Computed values

| Compound | Case | Functional | Remark | Result |
|---|---|---|---|---|
| 5-layer stack of WSe2 in AbA BcB CaC BcB CaC stacking | site order: bottom to top, uppercase = anion | rev-vdW-DF2 with spin-orbit coupling | not checked against measurements | zone-center VBM energy with the top-side vacuum level set to zero -5.062 eV; VBM weight on layer 1 from the bottom 3 %; VBM weight on layer 2 from the bottom 22 %; VBM weight on layer 3 from the bottom 42 %; VBM weight on layer 4 from the bottom 27 %; VBM weight on layer 5 from the bottom 6 % |
| antiparallel bilayer of MoS2 in AbA BaB stacking | site order: bottom to top, uppercase = anion | DFT-LDA | not checked against measurements | vacuum-aligned VBM (upper-side vacuum) -5.650 eV; CBM energy referenced to the top-surface vacuum level -4.480 eV |
| 4-layer WS2 nanosheet with AbA–BcB–CbC–AcA interlayer registry | site order: bottom to top, uppercase = anion | optB86b-vdW | not checked against measurements | vacuum-aligned VBM (upper-side vacuum) -5.309 eV; CBM energy referenced to the top-surface vacuum level -4.160 eV |
| a 5-layer stack of BN in Ab Bc Cb Ba Ac stacking | sites lettered from the bottom, anions in capitals | DFT-LDA | not checked against measurements | vacuum-aligned VBM (upper-side vacuum) -5.688 eV; CBM energy referenced to the top-surface vacuum level -1.807 eV |